We ran DFT-LDA on AuCu2Mg (I4/mmm) and found that its density of electronic states g(E) within roughly 0.4 eV on either side of the Fermi level is 0.299 states/eV per atom.
We ran r²SCAN on Co6GaTa (P4/mmm) and found that its net magnetization is 0.7 μB per atom.
When a sodium substitutional on germanium (NaGe) in alpha-PbO2-type germanium(IV) oxide (sublattice concentration 1/16) is calculated with r2SCAN+D3(BJ)-ATM, the total magnetization of the cell is 3 μ_B and the maximum site-projected spin moment is 0.580 μ_B.
When a neutral vacant indium site (VIn) (site 3 of 4) in AsGaIn2P2 (Cm) (simulation box of 36 atoms) is calculated with HSE, the theoretical widest band gap in the vicinity of the Fermi level is 1.073 eV and the theoretical gap between the highest occupied and lowest unoccupied levels is 0.000 eV.
When GeMgY (I4/mmm) is calculated with AM05, the bulk modulus B is 70 GPa.
When Ga2RuSc6 (10-10) (P-62m) (6.6-Å-thick slab) is calculated with HSE12, the theoretical VBM–CBM gap is 0.0 eV.
We ran r2SCAN+D3(BJ)-ATM on Na2O4RbSb (I-42m) (remark: doubtful) and found that its hole effective mass mh* harmonically averaged over directions is 3.360 m₀.
When TiFe2Co5 (I4/mmm) is calculated with GGA-PBEsol, the formation energy is -0.1 eV per atom.
We ran GGA-PBEsol on the (100) surface of Cs2CuMnCl6 (I4/mmm) (14.4 Å film) and found that its maximum site-projected spin moment is 3.858 μ_B.
We ran r²SCAN on the (11-20) surface of YScSe2 (R3m) (9.6 Å film) and found that its average distance from each atom to its closest neighbor is 2.677 angstrom, its film thickness t from the outermost nuclear positions is 8.129 angstrom and its minimum nearest-neighbour distance is 2.540 angstrom.
We ran r²SCAN on the (100) surface of Hf2Zr2CN (Cmmm) (15.1 Å film) and found that its average distance from each atom to its closest neighbor is 2.242 angstrom, its film thickness t from the outermost nuclear positions is 14.18 angstrom and its minimum nearest-neighbour distance is 2.176 angstrom.
We ran r²SCAN on a chlorine substitutional on sulfur (ClS) (site 3 of 3) in CuLa3S7Sn (P6_3) (sublattice concentration 1/28) and found that its theoretical widest band gap in the vicinity of the Fermi level is 1.625 eV and its theoretical gap between the highest occupied and lowest unoccupied levels is 0.000 eV.